A C atom (bonded to H and 2 C, and to Al of the surface) of intact adsorbed CoCp(CO)2 on bare Al(111) (coverage 0.91 per nm²) was studied in r²SCAN on r²SCAN+rVV10 geometries (remark: partly dissociated, with a bond stretched by over 18%), where its ground-state QTAIM charge of C equals -0.49 e, its Bader atomic charge q(C) in the core-hole final state, hole charge counted equals -1.35 e and its Bader electron gain ΔN of the adsorbate in response to core ionization (overestimates the transferred charge) equals 0.61.
Within r²SCAN on r²SCAN+rVV10 geometries, a C atom (in C4H9O; bonded to 3 H and C; one of 3 alike) of the adsorbed product of the step OH* + tBuOH → OtBu* + H2O on hydroxylated wurtzite ZnO(0001), with 5.6 bridging OH per nm² (coverage 0.92 per nm²) (remark: the slab has an unscreened polarization field; the product may have lower forms) is found to have a ground-state QTAIM charge of C of 0.02 e, a Bader atomic charge q(C) in the core-hole final state, hole charge counted of -1.12 e, a Bader electron gain ΔN of the adsorbate in response to core ionization (overestimates the transferred charge) of 0.14 and a CLS_max − CLS_min for C 1s over like atoms (initial state) of 0.05 eV.
C bound to the Ti vacancy in RuTi (#221) (carbon with 4 Ru and 1 Ti in its coordination shell) was studied in r2SCAN, where its net Bader charge of carbon equals -0.88 e and its V_Bader(C) equals 10.4 Å3.
A C atom (in C2CoNO3; bonded to O and Co, and to Ir of the surface) of reacted Co(CO)3(NO) (split into C2CoNO3 (on Ir) and CO (on Ir)) on clean (111) surface of iridium (coverage 0.98 × 10¹⁴ cm⁻²) was studied in r²SCAN on r²SCAN+rVV10 geometries (remark: other products may be lower), where its ground-state QTAIM charge of C equals 0.87 e, its Bader atomic charge q(C) in the core-hole final state, hole charge counted equals 0.18 e and its Bader electron gain ΔN of the adsorbate in response to core ionization (overestimates the transferred charge) equals 1.03.
A C atom (bonded to 3 H and C; one of 12 alike) of intact adsorbed Hf(OtBu)4 on hydroxylated monoclinic HfO2(-111), with 2.3 terminal OH and 2.3 bridging OH per nm² (coverage 0.57 per nm²) was studied in r²SCAN on r²SCAN+rVV10 geometries, where its ground-state QTAIM charge of C equals -0.01 e, its Bader atomic charge q(C) in the core-hole final state, hole charge counted equals -1.12 e, its Bader electron gain ΔN of the adsorbate in response to core ionization (overestimates the transferred charge) equals 0.12 and its CLS_max − CLS_min for C 1s over like atoms (initial state) equals 0.63 eV.
A C atom (in C12H10Co2O6; bonded to H, 2 C and 2 Co) of reacted dicobalt hexacarbonyl tert-butylacetylene (rearranged) on clean AlN(10-10) slab (coverage 0.59 × 10¹⁴ cm⁻²) was studied in r²SCAN on r²SCAN+rVV10 geometries (remark: other products may be lower), where its ground-state QTAIM charge of C equals -0.24 e.
Within r²SCAN on r²SCAN+rVV10 geometries, a C atom (in a molecule with no bond to the surface; bonded to 3 H and Ga; C-Ga 1.92 Å) of intact adsorbed GaMe3 on adsorbate-free β-Si3N4(10-10) (coverage 0.76 × 10¹⁴ cm⁻²) (remark: partly dissociated, with a bond stretched by over 18%; at best metastable, as a reacted form is lower) is found to have a ground-state QTAIM charge of C of -0.42 e.
Within r²SCAN on r²SCAN+rVV10 geometries, a C atom (in C6O5W; bonded to W, and to N of the surface) of reacted W(CO)6 (split into C6O5W (on Ga and N) and O (on Ga)) on clean GaN(10-10) slab (coverage 1.01 × 10¹⁴ cm⁻²) (remark: other products may be lower; less sure, as electrons probably drifted into a level that the hole pulls down) is found to have a Bader atomic charge q(C) in the core-hole final state, hole charge counted of -0.27 e and a Bader electron gain ΔN of the adsorbate in response to core ionization (overestimates the transferred charge) of 1.46.
Within r2SCAN, Au at the Si position in 4H-CSi (4H host, defect of charge -3 at the Si site having 4 C atoms between 1.89 and 1.90 Å away) is found to have a C Bader charge (mean of 4 atoms, 2.2 Å from defect centre) of -2.49 e and a Si Bader charge (mean of 11 atoms, 3.1 Å from defect centre) of 2.74 e.
A C atom (bonded to 3 H and N; one of 4 alike) of intact adsorbed Zr(NEtMe)4 on clean (110) surface of molybdenum (coverage 0.65 × 10¹⁴ cm⁻²) was studied in r²SCAN on r²SCAN+rVV10 geometries, where its ground-state QTAIM charge of C equals 0.31 e, its Bader atomic charge q(C) in the core-hole final state, hole charge counted equals -0.80 e, its Bader electron gain ΔN of the adsorbate in response to core ionization (overestimates the transferred charge) equals 0.55 and its CLS_max − CLS_min for C 1s over like atoms (initial state) equals 0.32 eV.
A C atom (in C6H17N2OZr; bonded to 3 H and N; one of 2 alike) of the adsorbed product of the step O-Zr(NEtMe)3* + H2O → O-Zr(NEtMe)2(OH)* + HNEtMe (earlier: Zr(NEtMe)4 binds at O-H and loses NEtMe as HNEtMe) on hydroxylated hexagonal La2O3(0001) (10.0 OH/nm²) (coverage 0.83 × 10¹⁴ cm⁻²) was studied in r²SCAN on r²SCAN+rVV10 geometries (remark: one of several forms of this termination; the surface is metastable, as it has a lower form; the product may have lower forms; a little less sure, as it converged slowly), where its Bader atomic charge q(C) in the core-hole final state, hole charge counted equals -0.74 e and its Bader electron gain ΔN of the adsorbate in response to core ionization (overestimates the transferred charge) equals 0.16.
Within r²SCAN on r²SCAN+rVV10 geometries, a C atom (bonded to 3 H and Si) of intact adsorbed SiMeCl3 on bare Rh(111) (coverage 1.01 per nm²) (remark: at best metastable, as a reacted form is lower) is found to have a ground-state QTAIM charge of C of -0.79 e, a Bader atomic charge q(C) in the core-hole final state, hole charge counted of -1.48 e and a Bader electron gain ΔN of the adsorbate in response to core ionization (overestimates the transferred charge) of 0.39.
A C atom (bonded to 3 H and C) of intact adsorbed acetic acid on clean (100) surface of copper (coverage 0.99 × 10¹⁴ cm⁻²) was studied in r²SCAN on r²SCAN+rVV10 geometries (remark: the hole is probably overscreened in this small cell; a charge-transfer final state, so the main line may lie higher), where its Bader atomic charge q(C) in the core-hole final state, hole charge counted equals -1.10 e and its Bader electron gain ΔN of the adsorbate in response to core ionization (overestimates the transferred charge) equals 0.57.
A C atom (bonded to N and 5 Ta of the surface) of reacted CF (split into C (on N and Ta) and F (on Ta)) on uncovered, distorted (100) face of TaN in its cubic phase (coverage 0.65 × 10¹⁴ cm⁻²) was studied in r²SCAN on r²SCAN+rVV10 geometries (remark: the thin slab distorts; the surface is metastable, as it has a lower form; other products may be lower), where its ground-state QTAIM charge of C equals -0.60 e, its Bader atomic charge q(C) in the core-hole final state, hole charge counted equals -1.08 e and its Bader electron gain ΔN of the adsorbate in response to core ionization (overestimates the transferred charge) equals 1.48.
Within r²SCAN on r²SCAN+rVV10 geometries, a C atom (in C5H8N2; bonded to 3 H and N; one of 2 alike) of reacted 1,3-dimethylimidazol-2-ylidene (turned into C5H8N2O (with O from the slab, with no bond to the surface)) on clean Cu2O(111) slab (coverage 0.81 × 10¹⁴ cm⁻²) (remark: another termination may be more stable; the surface is metastable, as it has a lower form; includes a rearrangement of the slab; other products may be lower) is found to have a ground-state QTAIM charge of C of 0.37 e, a Bader atomic charge q(C) in the core-hole final state, hole charge counted of -0.75 e and a Bader electron gain ΔN of the adsorbate in response to core ionization (overestimates the transferred charge) of 0.15.
A C atom (bonded to 3 H and Pt; one of 2 alike) of intact adsorbed Pt(MeCp)Me3 on clean (110) surface of tungsten (coverage 0.88 × 10¹⁴ cm⁻²) was studied in r²SCAN on r²SCAN+rVV10 geometries (remark: partly dissociated, with a bond stretched by over 18%; at best metastable, as a reacted form is lower), where its ground-state QTAIM charge of C equals -0.11 e, its Bader atomic charge q(C) in the core-hole final state, hole charge counted equals -1.07 e, its Bader electron gain ΔN of the adsorbate in response to core ionization (overestimates the transferred charge) equals 0.85 and its CLS_max − CLS_min for C 1s over like atoms (initial state) equals 0.10 eV.